Calculated properties

## GeNb2Se6 in C2/m, monoclinic
r2SCAN+rVV10 results
ε″ (interband, 3 eV): 9.8
ε″ (interband, 5 eV): 14